{"compound": "Cu3N", "space_group": "Pm-3m", "system": "Nb substituting for Cu, 1 in 24", "method": "HSE06", "remark": "doubtful: the run may have ended in a false, metastable or unconverged electronic or spin state", "calculated HOMO-LUMO gap [eV]": 0.000}
{"compound": "(001)-oriented Pb3SeTe2 surface", "space_group": "Immm", "system": "thickness t = 13.4 Å", "method": "HSE06", "electron affinity (EA) [eV]": 4.0}